DFT results

## beta1-trinickel silicide, Ni-site Cr (Cr_Ni), 1-in-24 replacement
PBEsol+DMFT results
maximum dynamically screened moment of a d shell in the paramagnetic state: 2.806 μB
maximum short-time (τ = 0) d-shell moment: 3.202 μB